Sc$_{2}$ZrNiCu$_{2}$Al$_{2}$Ga (Amm2) | DFT-LDA (remark: doubtful: it includes the strain energy of another functional's geometry) | energy relative to the composition-weighted average of Sc$_{2}$ZrNiCu$_{2}$Al$_{3}$ and Sc$_{2}$ZrNiCu$_{2}$Ga$_{3}$ in their Amm2 forms: -1.298 meV/atom